Simulation summary

compound, symmetry, functional, remark, alloy formation enthalpy from the P6̄2m parent compounds Ti₂Si and Ti₂C [meV atom⁻¹]
Ti6Si2C, P-62m, HSE06, doubtful: it includes the strain energy of another functional's geometry, -81.16